Computed values

1. Ge3Si3C2 (R3m): PBEsol E_f 0.44 eV per atom
2. Zr₂ZnAl₃ (#166): PET-OMat-S (machine-learned potential) E_f -0.52 eV per atom
3. ordered Mg₀.₂₅Hg₀.₁₂₅Zn₀.₆₂₅Te (#156): LDA (remark: doubtful: it includes the strain energy of another functional's geometry) E_f -0.44 eV per atom
4. NbB4 (P63/mmc): SevenNet-l3i5 (machine-learned potential) E_f -0.25 eV per atom
5. IrCd2 (Fm-3m): WC E_f 0.34 eV per atom
6. InGaOSe₂ (#9): r²SCAN (remark: doubtful: it relaxed to a cell whose proportions differ from the given one's by over 8%) E_f -0.91 eV per atom
7. CoSnSi (P21/m): PBEsol E_f -0.28 eV per atom
8. WGaAl₂ (#139): r²SCAN E_f -0.05 eV per atom